Simulation summary

Calculations on a metal with a share of the trapped electrons at interstitial H (charge -1; with two electrons trapped on metals) in In-Zn-O in the amorphous phase (In:Zn at. ratio 1:5) with LAK on r2SCAN geometries (remark: such values missed their lab check; a learned potential made the glass; most sites may ionize in a larger cell; some sites include a lasting rearrangement of the glass; most sites are probably less stable than at charge +1) yield a size of the quadrupole coupling C_Q of ⁶⁷Zn (mean over 30 sites where that is Zn) of 22.9 MHz, a size of the quadrupole coupling C_Q of ⁶⁷Zn (lowest of 30 sites where that is Zn) of 7.8 MHz, a size of the quadrupole coupling C_Q of ⁶⁷Zn (highest of 30 sites where that is Zn) of 45.6 MHz, a scatter (1σ) of the size of the quadrupole coupling C_Q of ⁶⁷Zn (over 30 sites where that is Zn) of 12.1 MHz, a size of the quadrupole coupling C_Q of ⁶⁷Zn (mean over the 6 sites where it's bonded to 2 O) of 42.9 MHz and a size of the quadrupole coupling C_Q of ⁶⁷Zn (mean over the 24 sites where it's bonded to 3 O) of 18.0 MHz. With DD-PBE0 on HSE06 geometries, we obtain for Hf on Al's site next to Si on Al's site in theta-Al2O3 (C2/m) (charge +1, spin 1/2, on the Al site with 4 O at a mean 1.77 Å and the Al site with 6 O at a mean 1.93 Å, about Cs symmetry, nucleus: O with 1 Si at 1.63 Å and 2 Al at 1.97 Å, 3.4 Å from the atom with the most spin) (remark: this charge is never the stable one) an isotropic ¹⁷O hyperfine coupling a of -25.5 MHz, an axial ¹⁷O hyperfine coupling b (A∥ = a + 2b) of -2.18 MHz, a quadrupole coupling eQVzz/h of ¹⁷O of -3.94 MHz and a net spin on the atom (in its Voronoi cell) of 0.035 electrons. Calculations on the niobium–silicon complex (Nb(Hf)–Si(Hf)) in monoclinic HfO2 (P21/c, #14) (net spin 1 μB at charge 0 and 2 μB at charge -1, in a metastable form at charge 0) with HISS (remark: such barriers missed their lab check, and real ones can be far lower) yield a classical capture barrier from the configuration-coordinate curves (electron capture at charge 0) of 0.15 eV and a Marcus capture barrier (electron capture at charge 0) of 0.14 eV. With PBEsol ΔSCF on r2SCAN geometries, we obtain for Te on As's site next to a vacancy of Al in zinc-blende AlAs (F-43m) (charge -2, atom: Te with 3 Al at 2.63 Å, part of the defect) (remark: such values missed their lab check, which had only other elements; one k-point can split like atoms by about 0.3 eV) a core-level Te 3d binding-energy shift (relative to Te on As's site at charge +1) of -1.44 eV.